Computed values

tetragonal Ga3Zn4MgLa2 (P-4m2), (112)-oriented surface, top layer ZnGa, then La2MgZn2Ga
functional: r2SCAN meta-GGA
γ_surf: 1.10 J/m2